First-principles data

[r²SCAN] In3Al5O12 (110) surface in Ia-3d, top layer half a layer of Al, then O: calculated gap at face = 1.92 eV